Computed values

DFT (PBEsol) gives a (11-20) slab of CoPd (P-6m2) (7.9-Å-thick slab) an electron work function of 4.71 eV.
DFT (PBEsol) predicts that the (001) surface of BaCuO2 (Cmcm) (6.0 Å film) has an electron work function of 3.12 eV.
DFT (PBE) predicts that the (010) surface of Pd4Co2Si3 (Amm2) (10.3 Å film) has an electron work function of 4.63 eV.
DFT (PBEsol) gives a (0 1 0) slab of HfZr2N3 (Immm) (9.1-Å-thick slab) an electron work function of 2.21 eV.
DFT (PBE) gives a (11-20) slab of FePd (R-3m) (8.2-Å-thick slab) an electron work function of 4.44 eV.
DFT-LDA predicts that the (10-10) surface of L11 NiCu (R-3m) (5.0 Å film) has an electron work function of 5.08 eV.
rev-vdW-DF2 gives a 2D sheet of PbSnGeTe4 (R3m) (2-layer-thick film) (remark: doubtful) an electron work function of 5.43 eV.
DFT (PBE) predicts that Bi substituting for Se (next to 2 Hf and 1 Ta) in a sheet of HfTaSe4 (4.17% Bi) (remark: doubtful) has an electron work function of 4.89 eV.